{"formula": "TiN(111) terminated by a full NH layer at the next N lattice sites", "case": "reaction N-H* + SiH(NMe2)3 → N-SiH(NMe2)2* + HNMe2 (first ligand exchange), surface cell area 0.93 nm²", "xc": "rev-vdW-DF2//r2SCAN+rVV10", "remark": "not checked against measurements", "adsorption energy before reaction (negative if bound) [eV]": -0.59, "reaction energy (from the separated reactants to the separated products) [eV]": -0.35, "reaction energy (from the separated reactants to the adsorbed products, before desorption) [eV]": -0.85, "desorption energy of the gaseous product [eV]": 0.50}
{"formula": "amorphous oxide of Ga and Zn in the atomic ratio 1:5", "case": "O atom (bonded to 4 Zn at 1.96 to 2.13 Å), defect-free quenched configuration #4", "xc": "HSE06 on r2SCAN geometries", "remark": "such values missed their lab check; a learned potential made the glass", "quadrupole coupling C_Q of ¹⁷O [MHz]": 2.30}
{"formula": "w-aluminium nitride", "case": "Ga substituting for Al complexed with a vacancy on the N sublattice, charge 0, spin 1/2, about C1 symmetry, nucleus: Al with 3 N at 1.87 to 1.90 Å, 3.13 Å from the atom with the most spin", "xc": "PBEsol on HSE06 geometries", "quadrupole coupling eQVzz/h of ²⁷Al [MHz]": 11.5, "net spin on the atom (in its Voronoi cell) [electrons]": 0.136}
{"formula": "SiHCl3* scission to SiHCl2* + Cl* on Si-terminated CoSi2 (111) precovered by 9.0 Cl nm⁻²", "case": "1.12 nm² surface supercell", "xc": "RPBE//rev-vdW-DF2", "remark": "the surface itself rearranges; the barrier may be too high, as the path starts above the reactants' lowest state; the saddle has no imaginary mode on a rigid slab; may include a further rebuilding of the surface; the saddle is mainly another motion than the bond's breaking; the reactant is unbound in this method, so this means little", "activation barrier from the adsorbed reactant [eV]": 5.18}
{"formula": "wurtzite GaN", "sg": "P63mc", "case": "Cd on Ga's site next to Cd on Ga's site, in its lowest form at each charge", "xc": "DFT (r2SCAN)", "remark": "not checked against measurements", "transition level above valence band (0/-1) [eV]": 0.33, "pressure coefficient of the transition level's height above the valence band (0/-1) [meV/GPa]": 2, "pressure coefficient of the transition level's depth below the conduction band (0/-1) [meV/GPa]": 33}
{"formula": "m-zirconium(IV) oxide", "case": "Sb substituting for Zr, total magnetization (μB): 0 for q = +1, 1 for q = 0", "xc": "hybrid DFT (HSE06)", "remark": "one charge is never the lowest (negative U); such values missed their lab check", "relaxation energy (charge +1, from the geometry of charge 0) [eV]": 1.46, "Huang Rhys factor (charge +1, from the geometry of charge 0)": 30, "effective phonon energy (charge +1, along the +1/0 configuration coordinate) [meV]": 45, "relaxation energy (charge 0, from the geometry of charge +1) [eV]": 1.42, "Huang Rhys factor (charge 0, from the geometry of charge +1)": 33, "effective phonon energy (charge 0, along the +1/0 configuration coordinate) [meV]": 38}
{"formula": "aqueous cleavage of the Si-O bond of Si(OH)2-O in the ring Si(OH)2O(SiH2O)4 (a cluster model of SiO2) by HF with HCl", "case": "associative mechanism, 3 additional explicit waters, preformed etchant complex at 1 mol/L", "xc": "r2SCAN-D4/SMD//B3LYP-D4", "remark": "this method missed its lab check; the change with temperature is unreliable", "log10 of the Eyring rate per bond in s⁻¹ (80 °C, 1 mol/L of preassociated etchant)": 3.1}
{"formula": "bare Ru(0001)", "case": "band of the antisymmetric Ru-O stretch of O bonded to three Ru (2 modes per cell) at the reacting site after the step OMe* → O* + CH3* (earlier: OMe is adsorbed alone), 1.0 nm² cell", "xc": "DFT (PBEsol)", "remark": "not checked against measurements; the product may have lower forms", "infrared intensity (per cell, field normal to the surface) [km/mol]": 0.0}
{"formula": "2H-tungsten(IV) sulfide", "sg": "P6_3/mmc, hexagonal", "case": "Mo substituting for W complexed with H in an interstitial position, 2H polytype, at the measured lattice, charge -1, Cs symmetry, local vibrational mode: the 3rd highest of 4, a bend or wag of H across its bond to S", "xc": "DFT (PBEsol)", "harmonic wavenumber [cm-1]": 670}
{"formula": "ZB indium monophosphide", "case": "Bi substituting for In, lowest-energy configuration for each charge state", "xc": "hybrid DFT (HSE06)", "isotropic principal value of the elastic dipole (positive if it expands the crystal) (charge 0) [eV]": 6.5}
{"formula": "F-terminated monoclinic HfO2(001) (7.6 bridging F/nm²)", "case": "surface Hf atom (bonded to 4 O and 2 F, and to F of the adsorbate; 1.0 Å below the adsorbate-free surface's top heavy atom) beside intact adsorbed BF3, surface coverage 0.95 nm⁻²", "xc": "PBEsol ΔSCF on r2SCAN+rVV10 geometries", "remark": "its lab check passed, but had no case like this; one of several forms of this termination; the surface is metastable, as it has a lower form; its calibration, in a metal, may not carry over; less sure for a transition metal in a compound", "core-level Hf 4f7/2 binding energy (from the vacuum level of the adsorbate-free surface, calibrated to one measured line) [eV]": 22.44}
{"formula": "InGaZnO4 in the R3m structure with 25% B occupancy of the Zn positions (dopant density 3.1×10²¹ cm⁻³)", "case": "crystal with separate Ga and Zn layers, neutral dopants in a periodic supercell, undoped r2SCAN lattice parameters, Cs site symmetry, without SOC", "xc": "TASK on r2SCAN geometries", "remark": "not checked against measurements; the host is distorted throughout the cell; another form is close in energy, and other methods may prefer it", "number of free electrons per dopant": 1}
{"formula": "amorphous oxide with a metal composition of In:Ga:Zn = 1:2:1", "case": "O atom (bonded to 1 Ga and 2 Zn; 3.24 Å from the defect) at an O vacancy (charge 0; the missing O was bonded to 1 In and 2 Ga; nearest metals Ga at 1.6 Å, Ga at 1.6 Å, In at 2.9 Å, Ga at 3.1 Å and Zn at 3.1 Å)", "xc": "HSE06 on r2SCAN geometries", "remark": "such values missed their lab check; a learned potential made the glass", "quadrupole coupling C_Q of ¹⁷O [MHz]": 4.44}
{"formula": "alpha-aluminum(III) oxide", "sg": "R-3c, rhombohedral", "case": "N substituting for O complexed with Zn substituting for Al, charge +1, spin 1/2, about C1 symmetry, nucleus: O with 1 N at 1.42 Å, 1 Zn at 1.97 Å and 2 Al at 1.99 to 2.16 Å, 1.42 Å from the atom with the most spin", "xc": "hybrid DFT (HSE06)", "remark": "this charge is never the stable one", "net p spin on the atom (in its PAW sphere) [electrons]": 0.090}
{"formula": "ferroelectric LiTaO3", "sg": "R3c", "case": "Cd on Li's site, with the pure elements as reservoirs", "xc": "hybrid DFT (HSE06)", "remark": "not checked against measurements", "formation energy with Fermi level in mid gap [eV]": 2.15, "most stable charge with Fermi level in mid gap [e]": 1, "formation energy with Fermi level at valence band top (charge +1) [eV]": -0.56}
{"formula": "one Cu atom coadsorbed with 0.25 monolayer of S on Pt(111)", "xc": "r2SCAN+rVV10", "remark": "not checked against measurements; the program warned about an electronic state; the added element's arrangement is assumed", "hopping diffusion barrier in the easiest direction [eV]": 0.310}